Simulation summary

At the LAK on r2SCAN geometries level, GaAlAs2 (P-4m2) with Te on 6.25% of the As sites (1.4×10²¹ cm⁻³) (ordered alloy, periodic array of neutral dopants, at the undoped r2SCAN lattice, no spin-orbit coupling) (remark: the same calculation in HSE06 missed its lab check; the sampled k-points may miss some valleys) shows an E_F relative to the VB edge of 2.315 eV, an increase in the optical absorption threshold energy of 0.381 eV, an electron optical effective mass of 0.390 m0 and an ω_p (unscreened) of 2.20 eV. According to r2SCAN+rVV10, Nb_5 on the (101) face of α-cristobalite SiO2, single silanol number 4.9 OH/nm² (remark: this method missed its lab check; reactions weren't searched for, so a lower one may exist) has a relative energy of the surface-bond-cleaving geometry versus the lowest-lying intact geometry of -4.13 eV. At the DFT-LDA level, a bilayer of ZrSSe (Se-Zr-S from the bottom) on GaSe in AbbA BaC stacking (sites lettered from the bottom, anions in capitals, strained to a common lattice) (remark: not checked against measurements) shows a calculated E_gap of 0.47 eV. According to HSE06 on r2SCAN geometries, an O atom (bonded to 2 In and 2 Ga at 1.98 to 2.27 Å) in amorphous In-Ga oxide (In:Ga = 2:1) (defect-free, quenched sample 6) (remark: such values missed their lab check; a learned potential made the glass) has a ¹⁷O C_Q of 2.11 MHz. At the r2SCAN meta-GGA level, an O atom (bonded to 1 In and 2 Ga; 1.63 Å from the defect) at interstitial H (charge -1; as a hydroxyl; nearest metals Ga at 2.3 Å, Ga at 2.6 Å, In at 2.6 Å, Ga at 2.6 Å and In at 2.7 Å) in amorphous In-Ga oxide (In:Ga = 1:1) (remark: not checked against measurements; a learned potential made the glass; metals trap two of the electrons, and in HSE06 such forms are almost never as stable as charge +1; includes a lasting rearrangement of the glass; without the cell's charged background, about 0.2 eV higher per unit of positive charge; with the core hole its sign may differ) shows an initial-state O 1s core-level binding energy shift relative to the O average in the defect-free film of 0.57 eV and an initial-state chemical shift of the O 1s XPS binding energy from the same atom's defect-free value of 0.48 eV. According to DD-PBE0 on HSE06 geometries, a Ti_Hf-Al_Si pair in hafnon (hafnium(IV) silicate) (charge +2, spin 3/2, about C1 symmetry, nucleus: Ti with 7 O at 1.93 to 2.30 Å, part of the defect, 4.64 Å from the atom with the most spin) (remark: not checked against measurements; the sign means little, as η is near 1) has a ⁴⁷Ti quadrupolar coupling constant of -35.3 MHz. At the r2SCAN+rVV10//rev-vdW-DF2 level, the reaction Sc(acac)3* → Sc(CH3C(O)CHC(CH2)O)(acac)2* + H* on Al/Sc-terminated Al3Sc(111) precovered with 6.9 H per nm² (2.03 nm² cell, acac: acetylacetonate) (remark: the same calculation in rev-vdW-DF2 missed its lab check on clean surfaces' barriers; the search may have missed a lower arrangement of the layer; any barrier to entering the layer is left out) shows an apparent activation barrier, referenced to the gas-phase reactant of -1.31 eV. According to HSE06 hybrid DFT, a Mg_Ga-Fe_Ga pair in beta-gallium sesquioxide in C2/m, No. 12 (charge +1, spin 3/2, on the Ga site with 6 O at a mean 2.00 Å and the Ga site with 6 O at a mean 2.00 Å, about C1 symmetry, nucleus: Mg with 6 O at 1.97 to 2.20 Å, part of the defect, 3.08 Å from the atom with the most spin) (remark: the ground state is unsure; the sign means little, as η is near 1) has a ²⁵Mg nuclear quadrupole coupling constant of 8.39 MHz and a nuclear quadrupole coupling asymmetry η of 0.96. At the r2SCAN on r2SCAN+rVV10 geometries level, an N atom (bonded to 2 C and Hf) of intact adsorbed Hf(NEt2)4 on clean (110) surface of molybdenum (adsorbate coverage of 0.65 per nm²) shows an initial-state Bader charge of N (no core hole) of -1.27 e. According to r2SCAN meta-GGA, an O atom (bonded to 3 In and 1 Zn; 2.78 Å from the defect) at an O vacancy holding one H (charge -1; as H on metal; the missing O was bonded to 3 In; nearest metals In at 1.7 Å, In at 2.0 Å, In at 2.3 Å, In at 2.9 Å and Zn at 3.4 Å) in amorphous In-Zn-O with In:Zn = 5:1 (remark: such values missed their lab check; a learned potential made the glass; the structure isn't a minimum in HSE06; it may ionize in a larger cell; metals trap two of the electrons, and in HSE06 such forms are almost never as stable as charge +1) has a ¹⁷O C_Q of 1.67 MHz and an asymmetry parameter of the nuclear quadrupole interaction of 0.48. At the HSE06 hybrid DFT level, substitutional Ga on the As site near the interface of HfO2 on GaAs(110) (3.1 Å into the GaAs from interface 1, the upper (110) face of GaAs against HfO2, site bonded to 4 Ga) (remark: one site in one model; a metastable level; this method missed its lab check; includes rebonding) shows a position of the vertical 0 → -1 level above the top of the valence band of GaAs of 1.86 eV, a Franck-Condon shift in the final state of the 0 → -1 charge transition of 1.01 eV, a position of the vertical -1 → 0 level above the top of the valence band of GaAs of 0.10 eV, a Franck-Condon shift in the final state of the -1 → 0 charge transition of 0.75 eV and a mass-weighted distortion ΔQ (0/-1) of 18.4 amu^½ Å. According to r2SCAN meta-GGA, an O atom (bonded to 2 In and 1 Ga; 2.85 Å from the defect) at interstitial H (charge +1; as a hydroxyl; nearest metals Ga at 2.5 Å, In at 2.6 Å, In at 2.7 Å, In at 2.8 Å and In at 2.8 Å) in amorphous oxide with a metal composition of In:Ga:Zn = 3:2:1 (remark: such values missed their lab check; a learned potential made the glass) has a ¹⁷O C_Q of -2.72 MHz and an asymmetry parameter of the nuclear quadrupole interaction of 0.70. According to r2SCAN ΔSCF on r2SCAN+rVV10 geometries, a Xe atom (in FXe; bonded to F, and to O of the surface) of reacted XeF2 (split into FXe (on O) and F (on Zn)) on fluorinated wurtzite ZnO(10-10) with 11.9 F per nm² (adsorbate coverage of 0.75 per nm²) (remark: its lab check passed, but had no case like this; the surface is metastable, as it has a lower form; other products may be lower; less sure, as electrons probably drifted into a level that the hole pulls down) has a BE(Xe 3d5/2) relative to E_vac of the surface prior to adsorption (single-line experimental calibration) of 678.10 eV. According to r2SCAN+rVV10, an N atom (in C6H17HfN2O; bonded to 2 C and Hf, and to Ga of the surface) of the adsorbed product of the step O-Hf(NEtMe)3* + H2O → O-Hf(NEtMe)2(OH)* + HNEtMe (earlier: Hf(NEtMe)4 binds at O-H and loses NEtMe as HNEtMe) on InGaZnO4 (amorphous, 6.9 surface OH per nm²) (adsorbate coverage of 0.86 per nm²) (remark: one small patch, and a learned potential made the glass; the surface is metastable, as it has a lower form; the product may have lower forms) has a d_min(N–C) of 1.47 Å, a largest bond length d(N–C) of 1.49 Å, a N–Hf bond length of 2.35 Å, a bond length between adsorbate N and surface Ga of 1.95 Å and a height above the topmost non-hydrogen atom of the adsorbate-free surface of 0.8 Å. At the RPBE//rev-vdW-DF2 level, the elementary step SiH3CH3* → SiH2CH3* + H* on RuSi(110) (CsCl structure, Ru/Si termination) precovered with 14.4 Si nm⁻² (slab cell with a surface area of 0.97 nm²) (remark: it binds differently on the clean surface) shows a change in transition-state energy from the clean surface, with both energies relative to the gas of 1.60 eV. At the r2SCAN meta-GGA level, F impurity at the bcc W Σ9 (114)[1-10] symmetric tilt GB (interstitial solute, areal density 4.69 nm⁻²) (remark: the solute changed the boundary's structure) shows a closest F-W approach of 2.08 Å, a fluorine solute charge by Bader partitioning of -0.81 e and an additional expansion perpendicular to the boundary plane vs. the clean boundary of 0.45 Å. According to r2SCAN meta-GGA, a Ga atom (bonded to 4 O; 3.86 Å from the defect) at an O vacancy with one H 2.9 Å away (charge -1; as H on metal; the missing O was bonded to 4 Ga; the metals nearest to the vacant site are Ga at 1.4 Å, Ga at 1.5 Å, Ga at 2.4 Å, Ga at 3.5 Å and Ga at 3.8 Å) in amorphous In-Ga-O with In:Ga = 1:5 (remark: not checked against measurements; a learned potential made the glass; metals trap two of the electrons, and in HSE06 such forms are almost never as stable as charge +1; without the cell's charged background, about 0.2 eV higher per unit of positive charge; with the core hole its sign may differ) has an initial-state Ga 1s core-level binding energy shift relative to the Ga average in the defect-free film of -0.17 eV and an initial-state chemical shift of the Ga 1s XPS binding energy from the same atom's defect-free value of -0.06 eV. At the B3LYP-D4/C-PCM level, the second transition state in the aqueous oxidation of the Si-Si bond of SiH2F-SiH3 (a cluster model of silicon) by H2O2 with F⁻ (3 further explicit waters, etchant at 1 mol/L, its parts already together, multistep oxidation; at this point: Si-O forms, Si-Si breaks, O-O breaks and 2 H transfers) shows a r(Si–Si_leaving) of 2.469 Å and a magnitude of the imaginary wavenumber of 409 cm^-1. At the r2SCAN meta-GGA level, an O atom (bonded to 3 Ga; 2.95 Å from the defect) at an O vacancy holding one H (charge -1; as H on metal; the missing O was bonded to 1 In, 1 Ga and 1 Zn; nearest metals Zn at 2.2 Å, Ga at 2.2 Å, In at 2.5 Å, Ga at 2.8 Å and Zn at 3.1 Å) in amorphous In-Ga-Zn oxide (In:Ga:Zn = 1:4:1) (remark: such values missed their lab check; a learned potential made the glass; it may ionize in a larger cell; metals trap two of the electrons, and in HSE06 such forms are almost never as stable as charge +1; the sign means little, as η is near 1) shows a ¹⁷O C_Q of 3.85 MHz and an asymmetry parameter of the nuclear quadrupole interaction of 0.91. At the r2SCAN+rVV10//rev-vdW-DF2 level, the H-elimination step cyclo[CCHCHCHCHCH]* → cyclo[CCCHCHCHCH]* + H* on an Rh(100) slab (remark: the same calculation in rev-vdW-DF2 missed its lab check) shows an intrinsic activation energy of the surface step, from the adsorbed reactant of 0.51 eV. According to RPBE on r2SCAN+rVV10 geometries, the short-circuited Pt/BaTiO3/Pt heterostructure (tetragonal P4mm film, all layers (001)-oriented) (film of 17 cation planes ending in BaO, fcc Pt taking the film's in-plane lattice, abrupt single-domain model, one complete Pb layer replacing the outermost cations at the top interface, top interface at the tail of P) (remark: not checked against measurements) has an out-of-plane E-field in the film (negative if depolarizing) of 0.8 MV/cm. At the r2SCAN with half a core hole level, an O atom (neighbours Zn at 1.96 Å (which has 4 O), Zn at 2.00 Å (4 O), Zn at 2.01 Å (4 O), Zn at 2.03 Å (5 O)) in amorphous Ga-Zn-O with Ga:Zn = 1:2 (pristine structure from quench run 7, 1 eV line broadening, absolute energy scale set by the measured peak of ZnO) (remark: not checked against measurements; a learned potential made the glass) shows an absolute height of the 1st of 4 peaks in the oxygen K-edge absorption spectrum of 1.13 Mb, a σ_peak (O K-edge, 2nd of 4 peaks) of 1.21 Mb, a σ_peak (O K-edge XAS, peak 3 of 4) of 0.66 Mb and an absolute height of the 4th of 4 oxygen K-edge XAS peaks of 0.67 Mb. According to r2SCAN + transition-state theory, hydrogen interstitial (H_i) in amorphous In-Si oxide with In:Si = 5:1 (155-atom supercell, sample 3) (remark: a learned potential made the glass; the activation energy is too high, to judge by measurements on In-Ga-Zn oxides) has a log10 of the defect diffusion coefficient in cm²/s for charge state +1 at 100 °C of -20.5, a log10 of the defect diffusion coefficient in cm²/s for charge state +1 at 200 °C of -16.4, a log10 of the defect diffusion coefficient in cm²/s for charge state +1 at 300 °C of -13.7 and a log10 of the defect diffusion coefficient in cm²/s for charge state +1 at 400 °C of -11.9. According to PBEsol ΔSCF on r2SCAN geometries, an Os_Si center in zinc blende Si0.5Ge0.5 (an ordered alloy, charge 0, atom: Si with 4 Ge at 2.40 to 2.42 Å, 3.9 Å from the defect) (remark: such values missed their lab check; metastable, as the same atoms form a lower defect; one k-point can split like atoms by about 0.3 eV; the frozen core may make Si's shifts 10 to 20% too large) has an E_B(Si 2p) − E_B(Si 2p, perfect crystal) of -0.10 eV. At the BEEF-vdW on rev-vdW-DF2 geometries level, an ordered monolayer of the sulfonic acid C12H26O3S (R-SO3H → RSO3* + ½ H2, R = dodecyl) on (111) face of bare iridium (remark: not checked against measurements; a thicker slab probably binds a little more strongly; a small difference, which magnifies errors) shows a differential reaction energy per molecule from 3.93 to 4.49 molecules/nm² (negative = favorable) of -0.8 eV and a differential reaction energy per molecule from 4.49 to 5.24 molecules/nm² (negative = favorable) of 1.2 eV. According to DFT-LDA, the 8-formula-unit BaTiO3 perovskite supercell with 4 Sr substituted for Ba and 4 Zr for Ti (one special quasirandom structure, stress-free geometry, space group P1, pseudocubic a ≤ b ≤ c, mechanically clamped single domain at 0 K) (remark: the same calculation in r2SCAN+rVV10 missed its lab check; the cell is polar, so this may be a frozen ferroelectric's response) has a mean static dielectric constant ε_0 of 62.9, an ε_s along a of 71.2, a static dielectric constant along b of 57.7 and a c-axis static dielectric constant of 59.8. According to ωB97M-V with measured sublimation enthalpies and rev-vdW-DF2's formation energy of the solid, the reaction TiCl4(g) + 2 SiH3CH3(g) → TiSi2(s) + 2 CH4(g) + 4 HCl(g), per TiCl4 consumed (remark: this method missed its lab check) has a ΔH_r at 298 K of 1.31 eV. At the ωB97X-D3(BJ) level, gaseous SbMe2(NEt2) (name: (diethylamido)dimethylantimony) shows a Hirshfeld charge of the antimony atom of 0.33 e, a lowest Hirshfeld charge on a single methyl ligand of -0.10 e, a max. Hirshfeld charge on one Me ligand of -0.09 e and a Hirshfeld charge of the diethylamido group of -0.15 e. At the r2SCAN meta-GGA level, interstitial S in WC in P-6m2 (S takes a site of C and pushes that atom out, under 1 bar of S2, if no compound forms) (remark: not checked against measurements) shows a log10 of the sulfur solubility (atoms per host atom) at 100 °C of -77.7, a log10 of the sulfur solubility (atoms per host atom) at 400 °C of -45.2 and a log10 of the sulfur solubility (atoms per host atom) at 800 °C of -30.1. According to PBE0-D3(BJ)//ωB97X-D3(BJ), the gas-phase ligand-exchange reaction Pt(CH2CHCH2)2 + SiCl(CH3)3 → Pt(CH2CHCH2)Cl + Si(CH2CHCH2)(CH3)3 (remark: not checked against measurements; part of the path wasn't followed, so the barrier may be higher) has a H(TS) − ΣH(isolated starting reactants) at 298 K for step 1 of 2 on the singlet path of 92.0 kJ mol⁻¹. According to harmonic transition-state theory on r2SCAN+rVV10//rev-vdW-DF2, the reaction Ni(CH2CHCH2)(Cp)* → Ni(Cp)* + CH2CHCH2* on Ni-terminated δ-Ni2Si(100) (axes b < a < c) precovered with 22.9 Ni per nm² (slab cell with a surface area of 1.05 nm²) (remark: the same calculation in rev-vdW-DF2 missed its lab check on clean surfaces' barriers; the barrier may be too high, as the path starts above the reactants' lowest state; may include the slab's own magnetism; the program warned about an electronic state; no saddle was found on the path; may be too fast, as any rise to the separated fragments isn't counted) has a common logarithm of the reaction probability per molecule striking the surface from the gas at 300 °C of 0.0. According to HSE06 on r2SCAN geometries, an H atom (neighbours In at 1.81 Å (which has 5 O), Zn at 2.19 Å (4 O); nearest O at 2.47 and 2.59 Å) at interstitial H (charge -1; as H on metal; nearest metals In at 1.8 Å, Zn at 2.2 Å, Zn at 2.5 Å, In at 2.7 Å and In at 3.0 Å) in amorphous In-Zn-O with In:Zn = 2:1 (remark: such values missed their lab check, which had only other elements; a learned potential made the glass; usually not the lowest form at this charge; includes a lasting rearrangement of the glass) has a ²H quadrupole coupling C_Q (eQV_zz/h) of 0.049 MHz and an asymmetry parameter of the nuclear quadrupole interaction of 0.02.